At the DFT (r2SCAN) level, Sc2NbC2 (C2/c) shows an average partial charge on scandium by Bader partitioning of 1.59 e, an average partial charge on niobium by Bader partitioning of 0.94 e and an average partial charge on carbon by Bader partitioning of -2.06 e.